First-principles data

[r²SCAN+D3(BJ)-ATM] VPd12Ag3 (space group P4/mmm), neutral V-on-Ag antisite (site 1 of 2), 32-atom cell (remark: doubtful: the cells may be in different spin or electronic states, so their differences needn't come from the stated change): mean density of states in a window of roughly ±0.4 eV centred on EF = 0.980 states/eV per atom, cell spin magnetic moment = 4.131 μB